DFT results

Formula  System  Theory  Remark  Intrinsic-atomic-orbital (IAO) charge of C (ground state) [e]
SiO<sub>2</sub> on 4H-SiC(0001) and (000-1)  C atom (bonded to 1 N at 1.54 Å and 3 Si at 1.92 to 2.08 Å; bonded to the added N; 1.3 Å into the 4H-SiC from the interface at the Si face (0001) of 4H-SiC) at a Si dangling bond (backed by three C) with N in place of the Si (charge +1; spin moment 1 μB; 1.2 Å into the 4H-SiC from the interface at the Si face (0001) of 4H-SiC) in a stack  HSE06 hybrid DFT  one small model of the interface  -0.61